{"formula": "free-standing HfO2 slab (parent phase: polar orthorhombic Pca21, orientation: (011), cation layers: 10)", "case": "without surface passivation, polar axis along [001]", "xc": "r2SCAN+rVV10", "remark": "not checked against measurements; it may have no barrier to the lower form; only metastable", "mean bond length in cation plane 1 from the P+ surface [Å]": 2.068, "mean bond length in cation plane 2 from the P+ surface [Å]": 2.136, "mean bond length in cation plane 3 from the P+ surface [Å]": 2.103, "mean bond length in cation plane 4 from the P+ surface [Å]": 2.119, "mean bond length in cation plane 5 from the P+ surface [Å]": 2.115, "mean bond length in cation plane 6 from the P+ surface [Å]": 2.120}
{"formula": "T-phase (P42/nmc) ZrO2 (001) film with 6 layers of metal ions and vacuum on both sides", "case": "HF adsorbed on both surfaces at 2 per 26 Å² each, indexed to lattice parameters 3.6, 3.6 and 5.2 Å", "xc": "r2SCAN+rVV10", "remark": "not checked against measurements; it may have no barrier to the lower form; only metastable", "avg. bond length (cation layer no. 1 from the surface, top/bottom avg.) [Å]": 2.122, "avg. bond length (cation layer no. 2 from the surface, top/bottom avg.) [Å]": 2.162, "avg. bond length (cation layer no. 3 from the surface, top/bottom avg.) [Å]": 2.171}